{"formula": "Zr6Ta3Mo2C9", "sg": "I4mm", "case": "no spin", "xc": "r2SCAN", "atomic volume [Å³ per atom]": 13}
{"formula": "SrBC₂Cl", "sg": "P1", "xc": "r2SCAN", "atomic volume [Å³ per atom]": 18}
{"formula": "MnCu₂O₄", "sg": "P2₁", "xc": "r2SCAN", "theoretical density [g/cm³]": 6.03, "energy relative to competing phases [meV per atom]": 41, "cohesive energy [eV/atom]": 4.45}
{"formula": "Mn₃Lu₂Si₅", "sg": "P4/mnc", "xc": "r2SCAN", "remark": "the magnetic order is undecided", "net magnetic moment μ [Bohr magnetons per atom]": 0.2}